[PET-MAD-S 1.6 (machine-learned potential)] CdInLa (No. 186) (remark: without LO-TO splitting): highest phonon wavenumber at q = 0 (without LO–TO splitting) = 148 cm-1
[PET-MAD-S 1.6 (machine-learned potential)] La4RhAg3 (Pmm2) (remark: without LO-TO splitting): highest phonon wavenumber at q = 0 (without LO–TO splitting) = 132 cm-1